First-principles data

hexagonal ReMoO₆ (No. 191), ε_biax = +1% in the (10-10) plane / PET-MAD-S 1.6 (machine-learned potential) / strain energy: 3.870 meV/atom / mean in-plane stress (negative in compression): 4.196 GPa
greenockite (cadmium sulfide), +2% biaxial (0001) strain at constant perpendicular cell length / PBEsol / strain energy: 7.322 meV/atom / mean in-plane stress (negative in compression): 2.569 GPa
trigonal Ru₅Co (No. 164), +3% biaxial (0001) strain at constant perpendicular cell length / MACE-MPA-0 (machine-learned potential) / strain energy: 53.64 meV/atom / mean in-plane stress (negative in compression): 19.49 GPa
trigonal SnBi₄Te₇ (No. 164), +3.6% biaxial (0001) strain at constant perpendicular cell length / GFN1-xTB (tight binding) / strain energy: 26.92 meV/atom / mean in-plane stress (negative in compression): 3.476 GPa